* hexagonal Ru (ruthenium metal) in P6_3/mmc, substitutional-interstitial Mo-C pair (Mo on the Ru site), 96-site supercell, pair separation 3.60 Å, 2 common host neighbors, C coordinated by 6 Ru: PBEsol on rescaled r2SCAN geometries (remark: not checked against measurements) binding energy (positive if they attract) 0.042 eV
* Cu in Fm-3m, Co-S pair (Co on Cu's site and S on Cu's site), 108-site supercell, 2.36 Å apart, on lattice sites 2.53 Å apart, sharing 4 host neighbours: RPBE on rescaled r2SCAN geometries (remark: the same calculation in r2SCAN missed its lab check on indium's pairs in Cu and Ag) binding energy (positive if they attract) 0.130 eV